rev-vdW-DF2 run on adsorbate-free Si(001)-(2x1), band of the Si-H stretch of SiH bonded to C and two Si (one mode per cell) at the reacting site after the step SiH4(g) → SiH3* + H* (at the two atoms of one dimer (bare Si and bare C)), cell area 2.4 nm² (remark: the product may have lower forms) finished: bond length averaged over the stretching bonds = 1.507 Å